Calculated properties

Q: What does r²SCAN+U+rVV10 shifted to the HSE06 gap give for monoclinic Pb2MnSnCl8 in No. 10?
A: The direct absorption onset at α = 1 μm⁻¹ is 4.00 eV, the calculated E_onset − E_g is 0.32 eV, the direct absorption onset at α = 10 μm⁻¹ is 4.11 eV, the direct absorption coefficient at 589 nm is 0.00 per μm and the ideal solar conversion efficiency of a 0.5 micron thick PV cell without phonon-assisted absorption is 0.0 %.

Task: estimate the r2SCAN result for monoclinic NaAgCO3 in No. 15.
Answer: electron mass in a direction 7° away from the perpendicular to the b–c plane 1.1 m0, effective mass of electrons at an angle of 7° to the crystallographic c axis 2.6 m0 and electron effective mass along b 2.7 m0